According to r2SCAN+rVV10, a free-standing (010) film of 6 cation layers cut from polar orthorhombic (Pca21) HfO2 (polar axis c, bare) (remark: not checked against measurements) has a layer-averaged bond length for cation layer 1 (layer 1 outermost, both faces averaged) of 2.075 Å, a layer-averaged bond length for cation layer 2 (layer 1 outermost, both faces averaged) of 2.127 Å and a layer-averaged bond length for cation layer 3 (layer 1 outermost, both faces averaged) of 2.135 Å.
According to r2SCAN+rVV10, a Pca2_1 ZrO₂ (011) slab in vacuum (8 cation layers) (polar axis c, in-plane lattice relaxed, with areas as cut, bare, faces named by its polarization as cut) (remark: not checked against measurements; the film left that phase as it relaxed, and what it became depends on the search) has an average bond length in cation layer 1 from the positive polar surface of 2.116 Å, an average bond length in cation layer 2 from the positive polar surface of 2.145 Å, an average bond length in cation layer 3 from the positive polar surface of 2.131 Å, an average bond length in cation layer 4 from the positive polar surface of 2.135 Å, an average bond length in cation layer 5 from the positive polar surface of 2.135 Å and an average bond length in cation layer 6 from the positive polar surface of 2.131 Å.
According to r2SCAN+rVV10, a free-standing (111) film of 5 cation layers cut from non-polar orthorhombic (Pbcn) Hf0.5Zr0.5O2 (indexed on a 4.9 × 5.7 × 5.2 Å cell, Hf and Zr in alternate planes, bare) (remark: not checked against measurements; it may have no barrier to the lower form; only metastable) has an average bond length d_avg in cation layer 1 counted from the side where the vacuum level is higher of 2.052 Å, an average bond length d_avg in cation layer 2 counted from the side where the vacuum level is higher of 2.088 Å, an average bond length d_avg in cation layer 3 counted from the side where the vacuum level is higher of 2.086 Å, an average bond length d_avg in cation layer 4 counted from the side where the vacuum level is higher of 2.088 Å and an average bond length d_avg in cation layer 5 counted from the side where the vacuum level is higher of 2.057 Å.
According to r2SCAN+rVV10, a freestanding (010)-oriented brookite (Pbca) TiO₂ film 6 cation layers thick (indexed on a 9.2 × 5.4 × 5.1 Å cell, bare) (remark: not checked against measurements) has a layer-averaged bond length for cation layer 1 (layer 1 outermost, both faces averaged) of 1.873 Å, a layer-averaged bond length for cation layer 2 (layer 1 outermost, both faces averaged) of 1.931 Å and a layer-averaged bond length for cation layer 3 (layer 1 outermost, both faces averaged) of 1.939 Å.
At the r2SCAN+rVV10 level, a free-standing (11-20) film of 10 cation layers cut from wurtzite (P63mc) GaN (bare) (remark: not checked against measurements) shows a layer-averaged bond length for cation layer 1 (layer 1 outermost, both faces averaged) of 1.869 Å, a layer-averaged bond length for cation layer 2 (layer 1 outermost, both faces averaged) of 1.945 Å, a layer-averaged bond length for cation layer 3 (layer 1 outermost, both faces averaged) of 1.954 Å, a layer-averaged bond length for cation layer 4 (layer 1 outermost, both faces averaged) of 1.947 Å and a layer-averaged bond length for cation layer 5 (layer 1 outermost, both faces averaged) of 1.948 Å.
According to r2SCAN+rVV10, the 6-cation-layer free-standing (101̄0) slab of hexagonal wurtzite ZnO (P63mc) (2×1 cell, with 3 H2O taken up on each face per 34 Å² cell) (remark: not checked against measurements) has a layer-averaged bond length for cation layer 1 (layer 1 outermost, both faces averaged) of 1.969 Å, a layer-averaged bond length for cation layer 2 (layer 1 outermost, both faces averaged) of 1.970 Å and a layer-averaged bond length for cation layer 3 (layer 1 outermost, both faces averaged) of 1.969 Å.